Crystal & System & Method & Remark & Result \\
\hline
reaction Ru(PhEt)(chd)* → Ru(cyclo[C(CHCH3)CHCHCHCHCH])(chd)* + H* on Ru(0001) precovered with 10.1 H per nm² & 1.59 nm² cell, PhEt: ethylbenzene, chd: 1,3-cyclohexadiene & r2SCAN+rVV10//rev-vdW-DF2 & the same calculation in rev-vdW-DF2 missed its lab check on clean surfaces' barriers; the search may have missed a lower arrangement of the layer & intrinsic activation energy of the surface step, from the adsorbed reactant 0.33 eV; change in transition-state energy from the clean surface, with both energies relative to the gas 0.42 eV \\
reaction Ir(cod)(Cp)* → Ir(cyclo[CCHCHCHCH])(cod)* + H* on Ir(111) & cod: 1,5-cyclooctadiene & optB88-vdW//rev-vdW-DF2 & the same calculation in rev-vdW-DF2 missed its lab check; the barrier may be too low, as DFT didn't follow the whole path & intrinsic activation energy of the surface step, from the adsorbed reactant 0.01 eV; ETS relative to the gas-phase reactant -1.27 eV \\
CHCCC* dissociation into CHC* and C2* on Mo(321) & - & r2SCAN+rVV10//rev-vdW-DF2 & the same calculation in rev-vdW-DF2 missed its lab check & intrinsic activation energy of the surface step, from the adsorbed reactant 0.38 eV \\
reaction Rh(acac)3* → Rh(CH3C(O)CHC(CH2)O)(acac)2* + H* on Rh(111) precovered with 2.5 CH3 per nm² & 1.57 nm² cell, acac: acetylacetonate & rev-vdW-DF2 & this method missed its lab check on clean surfaces' barriers; the search may have missed a lower arrangement of the layer & intrinsic activation energy of the surface step, from the adsorbed reactant 0.42 eV; change in transition-state energy from the clean surface, with both energies relative to the gas 0.27 eV \\